Calculated properties

DFT (PBEsol) gives Rh2PdAl [I4/mmm] an elastic constant C13 of 197.1 GPa, an elastic constant C33 of 280.8 GPa, an elastic constant C44 of 127.0 GPa, a Drude plasma energy (mean over directions) of 4.088 eV, a Drude plasma energy (in the basal plane) of 4.293 eV and a Drude plasma energy (along c) of 3.643 eV.
DFT (PBEsol) gives BaSr2Sb2 [P-3m1] an elastic constant C13 of 23.62 GPa, an elastic constant C33 of 27.75 GPa, an elastic constant C44 of 20.86 GPa, a Poisson's ratio (Hill average) of 0.282, a longitudinal speed of sound in a polycrystal of 3.223 km/s and a transverse speed of sound in a polycrystal of 1.774 km/s.
DFT (PBEsol) predicts that Lu2ZnTiO6 [R-3] has an elastic constant C13 of 65.93 GPa, an elastic constant C33 of 163.8 GPa, an elastic constant C44 of 52.44 GPa, a Poisson's ratio (Hill average) of 0.307, a longitudinal speed of sound in a polycrystal of 5.115 km/s and a transverse speed of sound in a polycrystal of 2.696 km/s.
rVV10 gives Pb2MnO2Cl2 [I4/mmm] an elastic constant C13 of 32.11 GPa, an elastic constant C33 of 72.59 GPa, an elastic constant C44 of 16.22 GPa, a largest spin moment on one atom of 3.989 μB and a Poisson's ratio (Hill average) of 0.320.
DFT (PBEsol) gives LiScTe2 [P-3m1] an elastic constant C13 of 18.75 GPa, an elastic constant C33 of 63.06 GPa, an elastic constant C44 of 28.57 GPa, a Poisson's ratio (Hill average) of 0.214, a longitudinal speed of sound in a polycrystal of 3.826 km/s and a transverse speed of sound in a polycrystal of 2.307 km/s.
DFT (PBEsol) gives NbRh2Zn [I4/mmm] an elastic constant C13 of 206.2 GPa, an elastic constant C33 of 310.7 GPa, an elastic constant C44 of 106.9 GPa, a Drude plasma energy (mean over directions) of 4.928 eV, a Drude plasma energy (in the basal plane) of 3.199 eV and a Drude plasma energy (along c) of 7.239 eV.
DFT (PBEsol) predicts that Zr2GaP [R-3m] has an elastic constant C13 of 108.3 GPa, an elastic constant C33 of 143.1 GPa, an elastic constant C44 of 90.91 GPa, a Drude plasma energy (mean over directions) of 1.933 eV, a Drude plasma energy (in the basal plane) of 2.034 eV and a Drude plasma energy (along c) of 1.711 eV.
DFT (PBEsol) gives KGeAs [P6_3mc] an elastic constant C13 of 18.64 GPa, an elastic constant C33 of 54.66 GPa, an elastic constant C44 of 20.49 GPa, a Poisson's ratio (Hill average) of 0.236, a longitudinal speed of sound in a polycrystal of 4.070 km/s and a transverse speed of sound in a polycrystal of 2.392 km/s.
DFT (r2SCAN) predicts that InAlSe3 [R3c] has an elastic constant C13 of 41.46 GPa, an elastic constant C33 of 118.4 GPa, an elastic constant C44 of 24.25 GPa, a Poisson's ratio (Hill average) of 0.316, a longitudinal speed of sound in a polycrystal of 4.542 km/s and a transverse speed of sound in a polycrystal of 2.354 km/s.
DFT (PBEsol) gives TiVN [P4/mmm] an elastic constant C13 of 187.7 GPa, an elastic constant C33 of 492.9 GPa, an elastic constant C44 of 49.44 GPa, a Drude plasma energy (mean over directions) of 4.617 eV, a Drude plasma energy (in the basal plane) of 4.599 eV and a Drude plasma energy (along c) of 4.652 eV.
HSEsol predicts that CsRb3Te2 [P-4m2] has an elastic constant C13 of 8.73 GPa, an elastic constant C33 of 20.70 GPa, an elastic constant C44 of 4.88 GPa, a Poisson's ratio (Hill average) of 0.316, a longitudinal speed of sound in a polycrystal of 2.403 km/s and a transverse speed of sound in a polycrystal of 1.246 km/s.
DFT (PBEsol) predicts that Al3As2P [P3m1] has an elastic constant C13 of 40.12 GPa, an elastic constant C33 of 149.6 GPa, an elastic constant C44 of 36.79 GPa, a Poisson's ratio (Hill average) of 0.269, a Vickers hardness (empirical estimate) of 6.315 GPa and a longitudinal speed of sound in a polycrystal of 6.340 km/s.
DFT (PBEsol) gives YCuZnAl [R3m] an elastic constant C13 of 60.28 GPa, an elastic constant C33 of 74.56 GPa, an elastic constant C44 of 35.88 GPa, a Drude plasma energy (mean over directions) of 4.987 eV, a Drude plasma energy (in the basal plane) of 5.344 eV and a Drude plasma energy (along c) of 4.180 eV.
optB88-vdW gives SrLiBi [P63/mmc] an elastic constant C13 of 17.67 GPa, an elastic constant C33 of 45.41 GPa, an elastic constant C44 of 27.92 GPa, a Poisson's ratio (Hill average) of 0.174, a longitudinal speed of sound in a polycrystal of 3.450 km/s and a transverse speed of sound in a polycrystal of 2.166 km/s.
hybrid DFT (HSE06) gives B3P2N [P3m1] an elastic constant C13 of 62.67 GPa, an elastic constant C33 of 554.6 GPa, an elastic constant C44 of 166.1 GPa, a Poisson's ratio (Hill average) of 0.204, a Vickers hardness (empirical estimate) of 23.02 GPa and a longitudinal speed of sound in a polycrystal of 11.48 km/s.
DFT (PBEsol) predicts that CaYSeS [R3m] has an elastic constant C13 of 52.18 GPa, an elastic constant C33 of 115.7 GPa, an elastic constant C44 of 63.23 GPa, a Poisson's ratio (Hill average) of 0.239, a longitudinal speed of sound in a polycrystal of 5.526 km/s and a transverse speed of sound in a polycrystal of 3.235 km/s.
DFT (PBEsol) gives TiNbRu [I4mm] an elastic constant C13 of 144.3 GPa, an elastic constant C33 of 312.0 GPa, an elastic constant C44 of 104.0 GPa, a Poisson's ratio (Hill average) of 0.293, a longitudinal speed of sound in a polycrystal of 6.293 km/s and a transverse speed of sound in a polycrystal of 3.406 km/s.
DFT (PBEsol) predicts that Cs3Ag3P2 [R-3m] has an elastic constant C13 of 19.07 GPa, an elastic constant C33 of 44.92 GPa, an elastic constant C44 of 9.12 GPa, a Poisson's ratio (Hill average) of 0.341, a longitudinal speed of sound in a polycrystal of 2.546 km/s and a transverse speed of sound in a polycrystal of 1.251 km/s.
HISS gives MgBeHg2S4 [I-42m] an elastic constant C13 of 61.01 GPa, an elastic constant C33 of 89.61 GPa, an elastic constant C44 of 37.39 GPa, a Poisson's ratio (Hill average) of 0.333, a longitudinal speed of sound in a polycrystal of 4.460 km/s and a transverse speed of sound in a polycrystal of 2.233 km/s.
DFT-LDA predicts that ordered In0.25Al0.75As0.25Sb0.75 [R3m] has an elastic constant C13 of 31.25 GPa, an elastic constant C33 of 108.8 GPa, an elastic constant C44 of 27.62 GPa, a Poisson's ratio (Hill average) of 0.270, a Vickers hardness (empirical estimate) of 4.681 GPa and a longitudinal speed of sound in a polycrystal of 4.571 km/s.
HSE03 gives Mn3FeAl4 [P4/mmm] (remark: doubtful: it relaxed to a cell whose proportions differ from the given one's by over 8%) an elastic constant C13 of 79.51 GPa, an elastic constant C33 of 108.8 GPa, an elastic constant C44 of 81.02 GPa, a largest spin moment on one atom of 4.114 μB, a Poisson's ratio (Hill average) of 0.303 and a longitudinal speed of sound in a polycrystal of 5.711 km/s.
HSE12s gives Zr2CuSn [P4/mmm] an elastic constant C13 of 96.94 GPa, an elastic constant C33 of 151.0 GPa, an elastic constant C44 of 83.44 GPa, a Poisson's ratio (Hill average) of 0.333, a longitudinal speed of sound in a polycrystal of 4.627 km/s and a transverse speed of sound in a polycrystal of 2.313 km/s.
PBEsol+U+D3(BJ) predicts that Cd2BiSbO6 [R-3] has an elastic constant C13 of 96.93 GPa, an elastic constant C33 of 172.9 GPa, an elastic constant C44 of 61.85 GPa, a Poisson's ratio (Hill average) of 0.315, a longitudinal speed of sound in a polycrystal of 5.322 km/s and a transverse speed of sound in a polycrystal of 2.766 km/s.
DFT (PBEsol) gives CaLa2Ir [R-3m] an elastic constant C13 of 12.29 GPa, an elastic constant C33 of 26.79 GPa, an elastic constant C44 of 8.29 GPa, a Poisson's ratio (Hill average) of 0.295, a longitudinal speed of sound in a polycrystal of 2.530 km/s and a transverse speed of sound in a polycrystal of 1.364 km/s.
DFT (PBEsol) gives HfAl2 [P6/mmm] an elastic constant C13 of 76.00 GPa, an elastic constant C33 of 195.2 GPa, an elastic constant C44 of 85.77 GPa, a Poisson's ratio (Hill average) of 0.258, a longitudinal speed of sound in a polycrystal of 5.279 km/s and a transverse speed of sound in a polycrystal of 3.014 km/s.
DFT (PBEsol) predicts that CsSrP [P4/nmm] has an elastic constant C13 of 14.22 GPa, an elastic constant C33 of 36.70 GPa, an elastic constant C44 of 4.26 GPa, a Poisson's ratio (Hill average) of 0.311, a longitudinal speed of sound in a polycrystal of 2.950 km/s and a transverse speed of sound in a polycrystal of 1.544 km/s.
DFT (PBEsol) predicts that PtAuAgZn [P4mm] has an elastic constant C13 of 148.0 GPa, an elastic constant C33 of 187.4 GPa, an elastic constant C44 of 60.04 GPa, a Drude plasma energy (mean over directions) of 7.278 eV, a Drude plasma energy (in the basal plane) of 7.199 eV and a Drude plasma energy (along c) of 7.434 eV.
vdW-DF2 predicts that K2AuF [R-3m] has an elastic constant C13 of 17.39 GPa, an elastic constant C33 of 37.35 GPa, an elastic constant C44 of 16.10 GPa, a Poisson's ratio (Hill average) of 0.312, a longitudinal speed of sound in a polycrystal of 2.764 km/s and a transverse speed of sound in a polycrystal of 1.445 km/s.
DFT (PBEsol) predicts that In3GaAl2As6 [P-4m2] has an elastic constant C13 of 48.44 GPa, an elastic constant C33 of 90.77 GPa, an elastic constant C44 of 42.23 GPa, a Poisson's ratio (Hill average) of 0.280, a Vickers hardness (empirical estimate) of 4.916 GPa and a longitudinal speed of sound in a polycrystal of 4.606 km/s.
DFT (PBEsol) predicts that BaMg2Zn [R3m] has an elastic constant C13 of 16.24 GPa, an elastic constant C33 of 26.43 GPa, an elastic constant C44 of 9.05 GPa, a Drude plasma energy (mean over directions) of 3.704 eV, a Drude plasma energy (in the basal plane) of 4.207 eV and a Drude plasma energy (along c) of 2.397 eV.
DFT (PBEsol) predicts that ordered Sc0.5Ga0.25Al0.25N [I-4] has an elastic constant C13 of 150.2 GPa, an elastic constant C33 of 187.6 GPa, an elastic constant C44 of 98.53 GPa, a Poisson's ratio (Hill average) of 0.349, a longitudinal speed of sound in a polycrystal of 7.744 km/s and a transverse speed of sound in a polycrystal of 3.727 km/s.
DFT (PBEsol) gives AlGeS2 [R-3m] an elastic constant C13 of 25.07 GPa, an elastic constant C33 of 223.6 GPa, an elastic constant C44 of 12.18 GPa, a Drude plasma energy (mean over directions) of 4.072 eV, a Drude plasma energy (in the basal plane) of 4.150 eV and a Drude plasma energy (along c) of 3.910 eV.